Q: What does DFT (LDA) give for Ag4Al [C2/m]?
A: The cell volume per atom is 15.8 A^3/atom.